DFT (r2SCAN) gives Y3CuSnS7 (P63, no. 173) a lattice parameter along the a axis of 9.743 angstrom and a lattice constant c of 6.250 angstrom. In experiments on it, a = 9.677 Å (hexagonal).
DFT (r2SCAN) gives Sr substituting for Ba (site 1 of 2) in Ba3Hf2InO9 (P-3m1) (1 in 6) a lattice parameter along the a axis of 5.912 angstrom, a lattice constant c of 7.276 angstrom, an avg. dopant–NN distance (12 neighbors) of 2.940 angstrom and a change in cell volume per atom of -1.033 %.
DFT (r2SCAN) predicts that YGaAl2N4 (Pm, no. 6) has a lattice parameter along the a axis of 5.269 angstrom, a unit cell dimension b of 3.283 angstrom and a lattice constant c of 5.747 angstrom.
DFT (r2SCAN) gives Mg2Zr4In9Pb (Cm, no. 8) (small pair separation) a lattice parameter along the a axis of 12.62 angstrom, a unit cell dimension b of 8.908 angstrom, a lattice constant c of 12.67 angstrom and a minimum Pb–Pb separation of 3.224 angstrom.
DFT (r2SCAN) gives Sn_Al in Ta5AlSi2 (Fmmm, no. 69) (1 out of 4) a lattice parameter along the a axis of 9.363 angstrom, a unit cell dimension b of 9.364 angstrom, a lattice constant c of 11.94 angstrom, an avg. dopant–NN distance (10 neighbors) of 2.855 angstrom and a change in cell volume per atom of 0.954 %.
r2SCAN+rVV10 gives CaMnCl4 (P2/m, no. 10) a lattice parameter along the a axis of 5.805 angstrom, a unit cell dimension b of 3.851 angstrom, a lattice constant c of 6.696 angstrom, a calculated density of 2.627 g cm⁻³, an average nearest-neighbor distance of 2.577 angstrom and a β angle of the conventional unit cell of 90.32 °.
DFT (r2SCAN) predicts that Co_Hg in tiemannite (HgSe) (6.25% Co substitution) has a lattice parameter along the a axis of 6.140 angstrom, an avg. dopant–NN distance (4 neighbors) of 2.424 angstrom and a change in cell volume per atom of -2.109 %.
DFT (r2SCAN) predicts that Sr2ScNbO6 (C2/m) has a lattice parameter along the a axis of 9.851 angstrom, a unit cell dimension b of 5.699 angstrom and a lattice constant c of 5.731 angstrom.
DFT (r2SCAN) gives Pb_Si (4-fold site) in Ca2MgPt4Si3 (P-4m2, no. 115) (1 out of 12) a lattice parameter along the a axis of 4.198 angstrom, a lattice constant c of 10.41 angstrom, an avg. dopant–NN distance (4 neighbors) of 2.878 angstrom and a change in cell volume per atom of 2.135 %.
DFT (r2SCAN) predicts that K substituting for Rb in Rb2Pt3Se4 (Fmmm) (1 in 8) has a lattice parameter along the a axis of 6.588 angstrom, a unit cell dimension b of 11.35 angstrom, a lattice constant c of 13.35 angstrom, an avg. dopant–NN distance (15 neighbors) of 3.773 angstrom and a change in cell volume per atom of -0.558 %.
DFT (PBEsol) predicts that Pu4As3P (Pm-3m) has a lattice parameter along the a axis of 5.718 angstrom.
DFT (r2SCAN) gives Al_Ge (site 1 of 13) in ordered Sn0.5Ge6.5C (Cm, no. 8) (1 out of 39) a lattice parameter along the a axis of 6.716 angstrom, a unit cell dimension b of 3.879 angstrom, a lattice constant c of 25.72 angstrom, an avg. dopant–NN distance (4 neighbors) of 2.418 angstrom and a change in cell volume per atom of 0.042 %.
DFT (r2SCAN) predicts that As_Ge (site 3 of 10) in Sn2Ge5 (Cm, no. 8) (1 out of 30) has a lattice parameter along the a axis of 7.301 angstrom, a unit cell dimension b of 4.207 angstrom, a lattice constant c of 24.25 angstrom, an avg. dopant–NN distance (4 neighbors) of 2.623 angstrom and a change in cell volume per atom of 0.589 %.
DFT (r2SCAN) gives Al_B in Ag2B2MnO6 (R-3, no. 148) (1 out of 8) a lattice parameter along the a axis of 4.819 angstrom, a lattice constant c of 17.40 angstrom, an avg. dopant–NN distance (3 neighbors) of 1.799 angstrom and a change in cell volume per atom of 0.957 %.
DFT (r2SCAN) predicts that ordered Si3.5Ge1.5C2 (P1, no. 1) has a lattice parameter along the a axis of 3.376 angstrom, a unit cell dimension b of 4.825 angstrom and a lattice constant c of 12.53 angstrom.
DFT (r2SCAN) gives Mg4Al7Ge (C2) (close pair) a lattice parameter along the a axis of 5.933 angstrom, a unit cell dimension b of 24.64 angstrom, a lattice constant c of 5.894 angstrom and a minimum Ge–Ge separation of 2.966 angstrom.